Task: estimate the r²SCAN result for BaIrZn2Al (P4/mmm).
Answer: Ba 5p orbital occupancy per atom 6.0, DOS-weighted average of E − EF over occupied Ba 5p states -14.32 eV, Ir 5d orbital occupancy per atom 8.5, DOS-weighted average of E − EF over occupied Ir 5d states -3.17 eV, Zn 3d orbital occupancy per atom 10 and DOS-weighted average of E − EF over occupied Zn 3d states -7.25 eV

Task: estimate the r²SCAN result for Rb2KCmF6 (P21/c).
Answer: Cm 5f electron count per atom (filled states) 7.1, center of gravity of occupied Cm 5f states relative to the valence band edge Ev -0.42 eV, F 2p orbital occupancy per atom 5.7 and band center ε_2p − E_VBM of occupied F states -3.27 eV

Task: estimate the r2SCAN+rVV10 result for BaSrAuAs (F-43m).
Answer: Ba 5p orbital occupancy per atom 6.0, band center ε_5p − E_VBM of occupied Ba states -13.35 eV, Au 5d orbital occupancy per atom 9.9, band center ε_5d − E_VBM of occupied Au states -3.94 eV, As 4s orbital occupancy per atom 1.8 and band center ε_4s − E_VBM of occupied As states -9.38 eV

Task: estimate the r²SCAN result for ScPd5Sn (P4/mmm).
Answer: Sc 3d orbital occupancy per atom 1.7, DOS-weighted average of E − EF over occupied Sc 3d states -2.57 eV, Pd 4d orbital occupancy per atom 9.4, DOS-weighted average of E − EF over occupied Pd 4d states -2.85 eV, Sn 5s orbital occupancy per atom 1.4 and DOS-weighted average of E − EF over occupied Sn 5s states -7.89 eV

Task: estimate the r2SCAN+rVV10 result for C12H10BiCl3N2 (P-1).
Answer: Bi 6s orbital occupancy per atom 2.0, band center ε_6s − E_VBM of occupied Bi states -8.68 eV, Bi 6p orbital occupancy per atom 1.5, band center ε_6p − E_VBM of occupied Bi states -3.09 eV, Cl 3p orbital occupancy per atom 5.5 and band center ε_3p − E_VBM of occupied Cl states -1.61 eV

Task: estimate the r²SCAN result for Sr2Rh2ZnIn (Ibam).
Answer: Rh 4d orbital occupancy per atom 8.9, DOS-weighted average of E − EF over occupied Rh 4d states -1.79 eV, Zn 3d orbital occupancy per atom 10, DOS-weighted average of E − EF over occupied Zn 3d states -7.04 eV, In 5s orbital occupancy per atom 1.3 and DOS-weighted average of E − EF over occupied In 5s states -5.87 eV

Task: estimate the r²SCAN result for La2Mn3Cu9As7 (P-6).
Answer: La 5d orbital occupancy per atom 2.2, La 4f orbital occupancy per atom 0.2, DOS-weighted average of E − EF over occupied La 4f states -2.10 eV, Mn 3d orbital occupancy per atom 5.5, DOS-weighted average of E − EF over occupied Mn 3d states -3.76 eV and Cu 3d orbital occupancy per atom 9.7

Q: What does r²SCAN give for Li4Lu2O5 (Cmmm)?
A: The Lu 5d orbital occupancy per atom is 1.4, the band center ε_5d − E_VBM of occupied Lu states is -3.07 eV, the Lu 4f orbital occupancy per atom is 14, the band center ε_4f − E_VBM of occupied Lu states is -1.60 eV, the O 2p orbital occupancy per atom is 5.1 and the band center ε_2p − E_VBM of occupied O states is -2.35 eV.

Q: What does r²SCAN give for Ba2Zn2ClF7 (P21/m)?
A: The Ba 5p orbital occupancy per atom is 6.0, the band center ε_5p − E_VBM of occupied Ba states is -9.59 eV, the Zn 3d orbital occupancy per atom is 10, the band center ε_3d − E_VBM of occupied Zn states is -3.27 eV, the Cl 3p orbital occupancy per atom is 5.7 and the band center ε_3p − E_VBM of occupied Cl states is -1.15 eV.

Task: estimate the r²SCAN result for PtAl3 (Cmcm).
Answer: Pt 5d orbital occupancy per atom 9.0, DOS-weighted average of E − EF over occupied Pt 5d states -4.90 eV, Al 3p orbital occupancy per atom 2.1 and DOS-weighted average of E − EF over occupied Al 3p states -4.24 eV

Task: estimate the r²SCAN result for Sc4NiCu2Ag (R-3m).
Answer: Ag 4d orbital occupancy per atom 9.7 and DOS-weighted average of E − EF over occupied Ag 4d states -5.59 eV

Task: estimate the r2SCAN+rVV10 result for CsRbNaAs (P-3m1).
Answer: Cs 5p orbital occupancy per atom 5.9, band center ε_5p − E_VBM of occupied Cs states -9.62 eV, Rb 4p orbital occupancy per atom 6.0, band center ε_4p − E_VBM of occupied Rb states -12.02 eV, As 4s orbital occupancy per atom 1.8 and band center ε_4s − E_VBM of occupied As states -8.36 eV